Calculated properties

The reaction CH2* → CH* + H* (decomposition of an adsorbed fragment; the group's H moves to a surface Ge atom that is bonded to its site) bridging neighbouring atoms of two dimers in one row (Ge and Ge) on otherwise clean Ge(001)-2×1 (2.56 nm² cell) was studied in r2SCAN+rVV10 (remark: the surface rearranged as it relaxed), where its d(H–Ge) at the TS (bond formed) equals 1.69 Å, its TS bond length of the C–H bond that is cleaved equals 2.04 Å and its lower limit of the transition-state imaginary frequency equals 938 cm⁻¹.